r2SCAN meta-GGA run on rhombohedral BaO11Ta2V2 (R-3m, #166) finished: elastic shear modulus = 44 GPa, E = 114 GPa
r2SCAN meta-GGA run on tetragonal PdRuZr4 (P4/mcc, #124) finished: elastic shear modulus = 15 GPa, E = 44 GPa
r2SCAN meta-GGA run on monoclinic GePtY2 (P21/m, #11) finished: elastic shear modulus = 48 GPa, E = 122 GPa
DFT (PBEsol) run on YRh2Si (P63/mmc) finished: elastic shear modulus = 81 GPa, E = 211 GPa
r2SCAN meta-GGA run on cubic AgInZr6 (Pm-3, #200) finished: elastic shear modulus = 54 GPa, E = 137 GPa
r2SCAN+rVV10 run on Ho10In3Bi3 (P-62m) finished: elastic shear modulus = 44 GPa, E = 109 GPa
r2SCAN+rVV10 run on monoclinic Rb2S3Si (C2/m, #12) finished: elastic shear modulus = 9 GPa, E = 24 GPa
r2SCAN meta-GGA run on Ge (P43212) finished: elastic shear modulus = 55 GPa, E = 127 GPa [measured: Ge (Fd-3m): shear modulus = 52 GPa (300 K), Young's modulus = 133 GPa (polycrystal, 298 K)]
r2SCAN+rVV10 run on pyrochlore Hf2O7Y2 finished: elastic shear modulus = 104 GPa, E = 263 GPa
r2SCAN+rVV10 run on trigonal BaCa2Sb2 (P-3m1, #164) finished: elastic shear modulus = 19 GPa, E = 48 GPa
r2SCAN meta-GGA run on cubic GeNi7 (Fm-3m, #225) finished: elastic shear modulus = 95 GPa, E = 247 GPa
r2SCAN meta-GGA run on YPt7Sb2 (I4/mmm) finished: elastic shear modulus = 60 GPa, E = 160 GPa